When a neutral Ti-on-Pt antisite (site 2 of 2) in trigonal Pt$_{3}$TiSe$_{8}$ (P$\bar{3}$m1) (36 atoms per supercell, pure elements as reference) is calculated with DFT-r2SCAN (remark: doubtful: it includes the strain energy of another functional's geometry), the E$_{form}$ is -1.81 eV. When a neutral Pd self-interstitial in tetragonal Pd$_{4}$SrSi$_{2}$ (P4$_{2}$/mnm) (28 atoms per supercell, pure elements as reference) is calculated with DFT-HSE06 (remark: doubtful: it includes the strain energy of another functional's geometry), the E$_{form}$ is 1.71 eV.